cubic MnCo7 [Fm-3m, cubic] | DFT-r2SCAN | density of states N(E) averaged over approximately EF ± 0.4 eV 0.691 states/eV per atom | spin polarisation near the Fermi level -56.23 % | largest on-site spin moment 3.381 μ_B
trigonal TiP2O6F2 [P-3, trigonal], germanium on the phosphorus site, 1/6 substitution | r2SCAN+D3(BJ) | length of lattice vector a 5.294 angstrom | lattice constant c 5.883 angstrom | doped-site bond distance d_avg, averaged over the 4 nearest neighbours 1.717 angstrom | ΔV/V (per-atom volumes) 1.111 %
(001) tetragonal ordered Cd0.8Hg0.2O surface [I4/m, tetragonal], film thickness 4.7 Å | PBEsol+D3(BJ) (remark: doubtful: it includes the strain energy of another functional's geometry) | γ_surf 1.2 J/m2
(001) cubic V4SbSe8 surface [F-43m, cubic], film thickness 10.2 Å | optPBE-vdW (remark: doubtful: it includes the strain energy of another functional's geometry) | γ_surf 0.3 J/m2
triclinic Cu4Sn2Te5S [P1, triclinic] | DFT (LDA) (remark: doubtful: it includes the strain energy of another functional's geometry) | ΔH_mix relative to Cu2SnS3 (Cc) and Cu2SnTe3 (Cc) 9.181 meV per atom
orthorhombic Pd4NiCuSn2 [Pmmm, orthorhombic] | DFT (LDA) (remark: doubtful: it includes the strain energy of another functional's geometry) | formation energy from the elements -0.3 eV per atom
BeZnS2, (11-20)-oriented film, film thickness ~7 Å, {110}-oriented with respect to the parent cubic axes | HSE03 | ionization energy 6.9 eV
(100) orthorhombic Pt2Cu5Ge surface [Pbam, orthorhombic], film thickness 7.9 Å | HSEsol | density of states N(E) averaged over approximately EF ± 0.2 eV 0.201 states/eV per atom